Computed values

Q: What does transition-state theory on RPBE//r2SCAN+rVV10 give for the reaction O-Co(iPr-amd)* + H2 → O-CoH* + HiPr-amd (co-reactant's ligand exchange; following O-H* + Co(iPr-amd)2 → O-Co(iPr-amd)* + HiPr-amd; the grafted Co is bonded to one O and one OH of the surface; iPr-amd = N,N'-diisopropylacetamidinato) on α-cristobalite SiO2(101) with 4.9 single silanols per nm² (1.63 nm² cell) (remark: r2SCAN+rVV10 missed its lab check on barriers; the reference surface isn't in its lowest form; the reference surface relaxed to a lower form)?
A: The log10 of the reaction rate per free site in s⁻¹ from the gas at 1 Torr and 100 °C is -5.7, the log10 of the reaction rate per free site in s⁻¹ from the gas at 1 Torr and 200 °C is -3.7, the log10 of the reaction rate per free site in s⁻¹ from the gas at 1 Torr and 300 °C is -2.4 and the log10 of the reaction rate per free site in s⁻¹ from the gas at 1 Torr and 400 °C is -1.5.